Computed values

| crystal | case | theory | remark | mean static dielectric constant at fixed strain | static permittivity normal to the film at fixed strain, with its long axis at about 55° to the film's normal, its twofold axis at about 55° to the film's normal and the normal within its obtuse angle | average ion-clamped dielectric constant ε∞ | smallest principal value of εr^S (static) | middle principal static relative permittivity at fixed strain | highest principal component of the static clamped-strain permittivity |
|---|---|---|---|---|---|---|---|---|---|
| P21/c HfO2 with 6.25% of the cations replaced by In, charge-balanced by O vacancies at 1.56% site concentration | film constrained in plane to the (111) net of the polar phase, biaxially strained by +2%, own lowest-energy orientation, alloy modeled by one Hf30In2O63 SQS | LDA | not checked against measurements | 18.2 | 18.7 | 5.10 | 15.5 | 19.1 | 20.0 |